Calculated properties

Ca2Ag3AuSi2S8 (P2) was studied in GGA-PBEsol (remark: doubtful: the cell and its end members may not have kept one structure), where its mixing energy relative to CaAu$_{2}$SiS$_{4}$ and CaAg$_{2}$SiS$_{4}$ in the I222 structure equals 4.201 meV atom⁻¹.